Simulation summary

- LiOsO3 (lithium osmate) (R-3c): r2SCAN+SOC density of states within about 0.2 eV of the Fermi energy 0.442 states/eV per atom
- NiAs-type titanium monosulphide, +3% strain along [11-20], no Poisson relaxation: LAK density of states within about 0.2 eV of the Fermi energy 0.669 states/eV per atom, E_strained − E_unstrained 7.081 meV/atom, longitudinal stress in uniaxial tension (+) or compression (−) 5.182 GPa
- ZrTi4N5 (I4/m), ε_[100] = +2.4%, uniaxial: r2SCAN+rVV10 density of states within about 0.2 eV of the Fermi energy 0.438 states/eV per atom
- famatinite Cu3SbS4: DFT-LDA (remark: doubtful) density of states within about 0.2 eV of the Fermi energy 0.203 states/eV per atom